First-principles data

formula; case; functional; remark; Arrhenius activation energy of the reaction from the adsorbed state (250 °C) [eV]; log10 of the prefactor of the reaction from the adsorbed state in s⁻¹ (250 °C); log10 of the rate constant of the reaction from the adsorbed state in s⁻¹ (250 °C); log10 of the reverse rate constant in s⁻¹ (250 °C); log10 of the reaction probability per collision (250 °C)
a-SiO2 (F coverage: 4.1 nm⁻²); reaction F* + aniline → NHPh* + HF, 10 Pa gas pressure, 1.45 nm² cell; transition-state theory on r2SCAN+rVV10; "this method missed its lab check on sticking probabilities; one patch of a glass that a learned potential made; the slab has a lower form"; 1.31; 11.7; -0.9; 9.1; -12.2